First-principles data

Sr2H3I in P-3m1
functional: r²SCAN
enthalpy of formation: -1.01 eV per atom

CaTbAl<sub>4</sub> in F-43m
functional: BEEF-vdW
enthalpy of formation: -0.41 eV per atom

Zn<sub>2</sub>GeSe<sub>4</sub> in I-4
functional: r²SCAN+rVV10
enthalpy of formation: -0.60 eV per atom

Ce<sub>4</sub>H(NH<sub>2</sub>)<sub>3</sub>N<sub>4</sub> in Cm
functional: r²SCAN+rVV10
enthalpy of formation: -0.97 eV per atom

Co5Ni26Si12 in P321
functional: r²SCAN
enthalpy of formation: -0.42 eV per atom

ScHfV2Si2 in P4mm
functional: r²SCAN
enthalpy of formation: -0.71 eV per atom

LuSI in R-3m
functional: r²SCAN+rVV10
enthalpy of formation: -1.94 eV per atom

B2 TaRu in Pm-3m
functional: GGA-PBE
enthalpy of formation: -0.27 eV per atom

SrCu in R-3m
functional: r²SCAN
enthalpy of formation: -0.08 eV per atom

Re<sub>47</sub>Sn in P-62m
functional: GGA-PBEsol
enthalpy of formation: 0.03 eV per atom

RbSiF<sub>5</sub> in Pnma
functional: r²SCAN
enthalpy of formation: -3.40 eV per atom

Ni9S8 in Fm-3m
functional: r²SCAN+rVV10
enthalpy of formation: -0.45 eV per atom

Li2PbF6 in R-3
functional: r²SCAN+rVV10
enthalpy of formation: -2.57 eV per atom

NpCdPb<sub>2</sub> in P4/mmm
functional: r²SCAN
enthalpy of formation: -0.26 eV per atom

KIr<sub>2</sub>GaSi in I4mm
functional: GGA-PBE
enthalpy of formation: -0.35 eV per atom

Mg<sub>2</sub>Zr<sub>2</sub>Nb<sub>3</sub>B<sub>12</sub> in R-3m
functional: r²SCAN
enthalpy of formation: -0.72 eV per atom

RhZrTe<sub>4</sub> in P2/m
functional: r²SCAN+rVV10
enthalpy of formation: -0.66 eV per atom

TbPdSb<sub>2</sub> in P4/nmm
functional: r²SCAN
enthalpy of formation: -0.89 eV per atom

ordered K<sub>0.5</sub>Li<sub>0.5</sub>Ir<sub>2</sub>B<sub>2</sub> in P4/mmm
functional: GGA-PBE
enthalpy of formation: -0.29 eV per atom

KAc4As2Te3 in R-3m
functional: r²SCAN
enthalpy of formation: -1.79 eV per atom

Na<sub>3</sub>Al<sub>2</sub>(PO<sub>4</sub>)<sub>3</sub> in C2/c
functional: r²SCAN
enthalpy of formation: -2.70 eV per atom

Li<sub>2</sub>MgGeO<sub>4</sub> (lithium magnesium germanate) in P2<sub>1</sub>/c
functional: r²SCAN
enthalpy of formation: -2.35 eV per atom

KBaFe<sub>2</sub>O<sub>6</sub> in R-3m
functional: r²SCAN
enthalpy of formation: -1.88 eV per atom

CoCuGa<sub>3</sub> in P3m1
functional: GGA-PBE
enthalpy of formation: -0.22 eV per atom

KZrSe<sub>2</sub>F in P2<sub>1</sub>/m
functional: r²SCAN+rVV10
enthalpy of formation: -2.25 eV per atom

BaBe<sub>2</sub>O<sub>3</sub> in Fddd
functional: r²SCAN+rVV10
enthalpy of formation: -2.93 eV per atom

NaSr<sub>3</sub>TaO<sub>6</sub> in R-3c
functional: r²SCAN
enthalpy of formation: -3.05 eV per atom

Ca<sub>5</sub>Pt<sub>3</sub> in I4/mcm
functional: r²SCAN
enthalpy of formation: -0.87 eV per atom

Be(OH)<sub>2</sub> (beryllium hydroxide) in Cmc2<sub>1</sub>
functional: r²SCAN+rVV10
enthalpy of formation: -1.79 eV per atom
measured: Be(OH)2 (alpha): formation enthalpy -215.7 kcal/mol (298 K)

LiSrBr<sub>3</sub> in Pnma
functional: r²SCAN+rVV10
enthalpy of formation: -2.15 eV per atom

NaTeF<sub>5</sub> (sodium pentafluorotellurate(IV)) in Cm
functional: r²SCAN
enthalpy of formation: -2.50 eV per atom

RbTl<sub>2</sub>F<sub>3</sub> in C2/c
functional: r²SCAN+rVV10
enthalpy of formation: -2.15 eV per atom